At the B2GP-PLYP-D3(BJ)//ωB97X-D3(BJ) level, the gas-phase dissociative electron attachment e⁻ + MoCl4(NCMe) → MoCl3(NCMe) + Cl⁻ (NCMe: acetonitrile) (remark: not checked against measurements) shows a reaction threshold energy from thermochemistry at 0 K of 0.03 eV.
At the optB88-vdW//rev-vdW-DF2 level, SiHF3 adsorbate on CoSi2(111), Si-terminated (remark: the same calculation in rev-vdW-DF2 missed its lab check) shows a binding energy to the surface (negative if bound) of -0.27 eV and an E_f [HF(g)/SiH4(g)/H2(g) reference] of -4.34 eV.
At the r2SCAN+rVV10 level, wz-AlN with a cation-site Yb concentration of 8.33% (σ = 0, Al44Yb4N48 SQS (one configuration), homogeneous P reversal, wurtzite → h-BN-like → inverted wurtzite) (remark: 4f levels left out) shows an average volume per cation in the transition-state structure of 20.54 Å³, a c/a at the transition state of 1.288 and a computed energy gap (at the transition state) of 3.45 eV.
At the rev-vdW-DF2 level, the band of the Si-O stretch of OH bonded to Si (mixed with the motion of the slab's own bonds; the higher in wavenumber of 2 such; one mode per cell) at the reacting site after the step Hf-O-H* + ZrCl4 → Hf-O-ZrCl3* + HCl (earlier: HfCl4 binds at O-H and loses Cl as HCl, then H2O replaces the grafted group's Cl with OH, releasing HCl (three times)) on α-cristobalite SiO2(101) with 4.9 single silanols per nm² (1.6 nm² cell) (remark: the product may have lower forms) shows a mean internuclear distance r of the bonds taking part in the stretch of 1.629 Å.
According to transition-state theory on optB88-vdW//r2SCAN+rVV10, the reaction O-H* + Ru(EtCp)2 → O-Ru(EtCp)* + EtCpH (Ru(EtCp)2 = bis(ethylcyclopentadienyl)ruthenium) at a full inhibitor layer of aniline (bound by aniline + OH* → C6H6N* + H2O; 4.5 per nm²), less one molecule per cell, on amorphous Al2O3 with 7.2 OH/nm² (lateral cell area 1.11 nm², under 10 Pa of gas) (remark: not checked against measurements; a surface atom is drawn up, over an unknown barrier; crowded by its periodic images; from a constrained structure, not a true saddle; one patch of a glass that a learned potential made; the final products' energy is unknown; the slab has a lower form; with estimated vibrations) has a log10 of the net turnover frequency in s⁻¹ at 150 °C, neglecting competing reactions of -44.3, a log10 of the net turnover frequency in s⁻¹ at 250 °C, neglecting competing reactions of -36.3 and a log10 of the net turnover frequency in s⁻¹ at 350 °C, neglecting competing reactions of -30.9.
At the transition-state theory on PBE0-D3(BJ) level, the gas-phase reaction Mo(NtBu)2(NMe2)2 + HF → Mo(NtBu)2F(NMe2) + HNMe2 (remark: not checked against measurements; the reactants first form a complex; the barrier from the reactants' complex may be much higher) shows a common logarithm of the pseudo-unimolecular rate constant in s⁻¹ at 200 °C with the co-reactant at 100 Pa of 4.8, a common logarithm of the pseudo-unimolecular rate constant in s⁻¹ at 300 °C with the co-reactant at 100 Pa of 4.4 and a common logarithm of the pseudo-unimolecular rate constant in s⁻¹ at 400 °C with the co-reactant at 100 Pa of 4.1.
At the optB88-vdW//rev-vdW-DF2 level, the COH* ⟶ CO* + H* dissociation on the mixed Ru/Si-terminated (110) facet of RuSi (CsCl type) (remark: the same calculation in rev-vdW-DF2 missed its lab check) shows an activation energy from the adsorbed reactant of 0.74 eV.
At the DFT-LDA level, perovskite SrTiO3:Ga,Nb (1 Ga_Ti + 1 Nb_Ti per 8 f.u.) (0 K clamped monodomain response, lowest-energy atomic arrangement found, zero-stress geometry in P1, axes apc ≤ bpc ≤ cpc) (remark: the same calculation in r2SCAN+rVV10 missed its lab check; functionals disagree over twofold along one direction; the cell is polar, so this may be a frozen ferroelectric's response; omits the quantum motion that keeps real SrTiO3 non-polar) shows a lowest principal static dielectric constant of 136, an intermediate principal component of the diagonalized static dielectric tensor of 155 and a maximum principal static relative permittivity of 300.
At the r2SCAN+rVV10 level, C2H2 on Ru(0001)-(1×1)-H with H in fcc hollow sites (molecular adsorption, coverage 0.99 nm⁻²) (remark: at best metastable, as a reacted form is lower in r2SCAN+rVV10; a bond of the surface opens) shows an E_def,surf of 1.89 eV, an energy cost of distorting the adsorbate from its free geometry to its adsorbed geometry of 3.08 eV, an interaction energy of the deformed adsorbate and surface of -6.55 eV, a non-local van der Waals contribution to the adsorption energy of -0.27 eV, an adsorption ΔZPE of 0.14 eV and a harmonic wavenumber of the highest-frequency adsorbate mode of 3113 cm^-1.
According to r2SCAN meta-GGA, an O vacancy (charge +2) in amorphous indium-zinc oxide (1:1 In:Zn) (remark: not checked against measurements; a learned potential made the glass; without the cell's charged background, about 0.2 eV higher per unit of positive charge; with the core hole its sign may differ; some sites aren't minima in HSE06; some sites include a lasting rearrangement of the glass) has an initial-state O 1s binding energy shift (averaged over O atoms within 4 Å of the defect, relative to the same atoms in the defect-free structure, mean of 16 sites) of 0.10 eV, a minimum over 16 defect sites of the mean initial-state O 1s core-level binding-energy shift of O atoms within 4 Å of the defect, relative to the same atoms without the defect of -0.25 eV and an initial-state chemical shift of the O 1s binding energy (average for neighbouring O atoms up to 4 Å from the defect, relative to their own defect-free values, upper end of the range over 16 sites) of 0.42 eV.
At the transition-state theory on ωB97M-V//PBE0-D3(BJ) level, the gas-phase reaction WO2Cl2 + SiH4 → WO2HCl + SiH3Cl (remark: not checked against measurements) shows a common logarithm of the pseudo-unimolecular rate constant in s⁻¹ at 200 °C with the co-reactant at 100 Pa of -8.8, a common logarithm of the pseudo-unimolecular rate constant in s⁻¹ at 300 °C with the co-reactant at 100 Pa of -6.8 and a common logarithm of the pseudo-unimolecular rate constant in s⁻¹ at 400 °C with the co-reactant at 100 Pa of -5.3.
At the HSE06 hybrid DFT level, Sn on Si's site next to interstitial N in diamond cubic Si (Fd-3m) (charge 0, spin 1/2, about Cs symmetry, nucleus: Sn with 4 Si at 2.55 to 2.64 Å, part of the defect, 3.22 Å from the atom with the most spin) (remark: sensitive to the k-mesh) shows a Voronoi spin population of the atom of 0.035 electrons, a net s-electron spin within the atom's projector augmented-wave sphere of 0.012 electrons, a p-projected spin magnetization within the atom's PAW sphere of -0.006 electrons, a d-orbital spin population in the atom's PAW sphere of 0.016 electrons and a f-electron spin density integrated over the atomic PAW sphere of 0.001 electrons.
At the scalar-relativistic MP2 level, a pair of neutral Ca and Te atoms in vacuum (lowest electronic state found, head-on collision, vs. center-of-mass energy) (remark: not checked against measurements) shows a distance of closest approach at 1000 eV of 0.607 Å and a distance of closest approach at 3000 eV of 0.415 Å.
At the r2SCAN+rVV10 level, a vacuum-separated ZrO2 (101) slab containing 5 cation planes and constructed from the tetragonal structure (space group P42/nmc) (Miller indices refer to a 3.6 × 3.6 × 5.2 Å cell, 4 O per 45 Å² cell on each surface replaced by 2 F each) (remark: not checked against measurements; it may have no barrier to the lower form; only metastable; the k-mesh can miss a band edge) shows an average bulk-based EA of the two surfaces of 3.61 eV.
According to r2SCAN+rVV10, the (10-10)-plane 180° domain wall of wz-Zn0.917Cd0.083O (zigzag IDB* wall, 1 random configuration, cell size 216 sites) has a cell length a (monodomain) of 3.255 Å and a lattice parameter c of a single domain of 5.239 Å.
At the r2SCAN meta-GGA level, the V_N–O complex in Ta2N (P-31m, trigonal) (most stable of the nonequivalent N vacancy sites, O neighboring 6 Ta) (remark: rough, from a coarse k-mesh) shows a relaxation volume ΔV_rel of 0.7 Å³.
According to HSE06+D3(BJ)//r2SCAN+rVV10, an adsorbed copper cluster of 2 atoms on clean InP(110) (putative global minimum, unreacted with the surface) (remark: the same calculation in r2SCAN+rVV10 missed its lab check; rests on an intact structure that is metastable against reacting with the surface) has an average binding energy per atom of the supported cluster, free-atom reference (positive = bound) of 2.84 eV.
At the RPBE on rescaled r2SCAN geometries level, the V_Al–O complex in Al2Cu (I4/mcm, tetragonal) (O in 3-fold Al coordination) (remark: not checked against measurements) shows a ZPE-uncorrected E_bind(O_i–vacancy) with attraction taken as positive of 0.37 eV and a vacancy trap binding energy for the oxygen interstitial (attraction positive, r2SCAN ZPVE included) of 0.37 eV.
According to r2SCAN with semicore states, an O atom (bonded to 1 In, 1 Ga and 1 Zn at 1.80 to 2.10 Å) in amorphous InGaZnO4 generated with a cooling rate of 270 K/ps (quenched, defect-free, sample ID 8) (remark: such values missed their lab check; a learned potential made the glass) has a ¹⁷O quadrupole coupling constant (C_Q) of 6.07 MHz.
According to PBEsol + Landauer transport, CsCl-structured NiAl(110) on both sides of 27.6 O atoms per square nanometre (written bottom/top, parallel close-packed rows) (remark: the same calculation in r2SCAN missed its lab check on sharp joins of pure metals; an idealized interface; tunneling, so only an order of magnitude; its magnetic state is unsure; a lower structure may exist) has an ASR (area-specific resistance) of 122 fΩ m², an average probability of electron reflection of 99.2 % and a Landauer conductance per unit cross-sectional area of 0.008160 ×10¹⁵ S/m².
At the PBE0-D3(BJ)//ωB97X-D3(BJ) level, the EI fragmentation W(CO)3(NH3) + e⁻ → [NH3]⁺ + W(CO)3 + 2e⁻ (gas phase) (remark: not checked against measurements) shows a reaction threshold energy from thermochemistry at 0 K of 11.64 eV.
According to harmonic transition-state theory on rev-vdW-DF2, the elementary step SiHF* → SiF* + H* at the Si/Ti-terminated (0001) surface of Ti5Si3 (remark: this method missed its lab check on barriers; the program warned about an electronic state; the barrier may be too low, as DFT didn't follow the whole path) has a lg(k_fwd/s⁻¹) at 200 °C of 5.5, a lg(k_fwd/s⁻¹) at 300 °C of 6.8, a lg(k_fwd/s⁻¹) at 400 °C of 7.7 and a log10(k_rev/s⁻¹) at 300 °C, per site at unit coverages of 1.1.
According to scalar-relativistic CCSD(T), a pair of neutral Pd and Hf atoms in vacuum (lowest electronic state found, head-on collision, vs. center-of-mass energy) (remark: not checked against measurements; lacks spin-orbit coupling, which matters here; less sure, as one determinant describes the pair poorly) has a distance of closest approach at 100 eV of 1.162 Å.
At the PBEsol ΔSCF on r2SCAN geometries level, an O substitutional on N adjacent to a N vacancy in AlN (charge 0, atom: Al with 2 N at 1.92 to 1.93 Å and 1 O at 2.10 Å, 1.8 Å from the defect) (remark: such values missed their lab check, which had only other elements) shows an Al 2p XPS chemical shift relative to the defect-free host of -0.18 eV.
According to HSE06-D3(BJ)//r2SCAN+rVV10, the etch step (*Ge)2(*SiH)GeH + Cl(g) → (*Ge)2(*SiH)Ge• + HCl(g) (Cl• taking H) on H/Si0.5Ge0.5(100)-(2×1) at a coverage of one H on each dimer atom (supercell cross-section 1.22 nm²) (remark: not checked against measurements; one random arrangement of the alloy) has a desorption energy E_des of the volatile product of 0.26 eV.
At the RPBE//r2SCAN+rVV10 level, the ligand transfer O* + MoF6 → O-MoF5* + F*, which hands F to a top Hf atom (originally bonded to 6 O) on bare m-HfO2(-111) surface (1.31 nm^2 surface supercell) (remark: not checked against measurements; a higher saddle may lie on the way) shows an activation barrier relative to the adsorbed state of 0.22 eV, a relative energy of the transition state, with the separated reactants as zero of -0.72 eV and an energy barrier for the back reaction of 0.57 eV.
According to HISS, V_O defect in the interface region of a-HfO2 on a-InGa3Zn2O8 (2.6 Å into the amorphous InGa3Zn2O8 from interface 2, total charge 0, reaction: the O vacancy + H2 → 2 H on its cations) (remark: one path at one site in one model; the H2 is bound to the site; not checked against measurements) has an EIS − E(site⁰) − E(H2, gas) of 1.01 eV, a relative energy of the transition state (zero: separated neutral site and H2 gas molecule) of 1.46 eV and a FS energy referenced to the separated reactants, neutral site and gas-phase H2 of 0.11 eV.
At the scalar-relativistic r2SCAN level, an isolated pair of neutral K and Cu atoms (lowest electronic state found, the interaction energy over the bare nuclei's repulsion) (remark: not checked against measurements) shows a screening function at an interatomic distance of 0.2 Å of 0.260, a screening function at an interatomic distance of 0.25 Å of 0.200, a screening function at an interatomic distance of 0.3 Å of 0.154, a screening function at an interatomic distance of 0.35 Å of 0.121, a screening function at an interatomic distance of 0.4 Å of 0.0977 and a screening function at an interatomic distance of 0.45 Å of 0.0804.
According to B3LYP-D4/C-PCM, the fourth intermediate in the aqueous cleavage of the Si-N bond of Si(NHSiH3)F2-NHSiH3 (a cluster model of silicon nitride) by HF with H3O⁺ (3 further explicit waters, etchant at 1 mol/L, its parts already together, associative path; at this point: adduct) has a r(Si–N_leaving) of 1.932 Å, a d(Si–O) of the new bond of 1.831 Å and an angle subtended at the central atom by the added group and the leaving group of 90 °.
According to rev-vdW-DF2, the reaction Ti(CH3)Cl3* + AlH2* → Ti(CH3)Cl2* + AlH2Cl* on Al-terminated γ-TiAl(110) (remark: this method missed its lab check) has an E_act vs. separately adsorbed reactants of 0.39 eV.
At the r2SCAN meta-GGA level, wurtzite-type ZnO with lithium substituted on 16.7% and aluminum on 16.7% of the cation sites (cell and ions relaxed to zero stress, single Zn32Li8Al8O48 SQS cell) (remark: not checked against measurements) shows a lattice constant a of 3.194 Å and a c-axis length of 5.101 Å.
At the RPBE level, Co(0001)-supported Ir3 cluster (lowest-energy 3D or upright configuration) (remark: the heaped form may be barely stable, or a saddle) shows a minimum intra-cluster Ir-Ir bond length of 2.37 Å, a shortest distance to a surface Co atom of 2.33 Å, a Bader charge transfer from the cluster to the support (positive when the cluster loses electrons) of -0.78 e, a net Hirshfeld spin moment of the cluster of 0.7 μ_B and a cluster adhesion energy referenced to the unrelaxed gas-phase cluster in its supported shape (positive means bound) of 7.22 eV.